DFT results

Task: estimate the PBEsol result for monoclinic LiBaGaP2(100) (#12) (5.4 Å thin film).
Answer: electron affinity χ 2.83 eV

Q: What does rev-vdW-DF2 give for the (100) surface of GaAlSb2 (Pca21) (15.0 Å film)?
A: The electron affinity χ is 4.45 eV.

Q: What does r2SCAN give for rhombohedral CdGaSbSe(11-20) (#160) (15.1 Å thin film)?
A: The electron affinity χ is 3.98 eV.

Task: estimate the BEEF-vdW result for the (001) surface of Sr3GeO (Pnma) (14.1 Å film).
Answer: electron affinity χ 2.19 eV

Q: What does r²SCAN+D3(BJ) give for the (100) surface of alpha-V2O5 (Pmmn) (3.5 Å film)?
A: The electron affinity χ is 5.22 eV.
As measured, V2O5 (Pmmn) has an electron affinity of 6.46 eV.

Task: estimate the r²SCAN+rVV10 result for a 2D slab of rhombohedral GeBiGaTe4 (#160) (1 layer thick) (remark: doubtful).
Answer: electron affinity χ 4.80 eV

Task: estimate the WC result for monoclinic PdAgO2(100) (#12) (17.2 Å thin film).
Answer: electron affinity χ 3.93 eV

Q: What does r²SCAN+SOC give for tetragonal TiGeO4(100) (#119) (3.7 Å thin film)?
A: The electron affinity χ is 4.30 eV.

Q: What does optB86b-vdW give for a 2D slab of monoclinic ordered W0.5Mo0.5S0.5Se1.5 (#11) (2-layer-thick film)?
A: The electron affinity χ is 3.84 eV.

Q: What does mTASK give for a (100)-oriented surface of orthorhombic Sr3As2 (strontium arsenide) (#71) (9.1 Å thin film)?
A: The electron affinity χ is 0.97 eV.

Q: What does HSE06 give for orthorhombic Al3B2As5(100) (#44) (5.6 Å thin film)?
A: The electron affinity χ is 5.11 eV.

Task: estimate the HSE06 result for a (001)-oriented surface of monoclinic Ca2SiO4 (dicalcium silicate) (#15) (5.9 Å thin film).
Answer: electron affinity χ 2.10 eV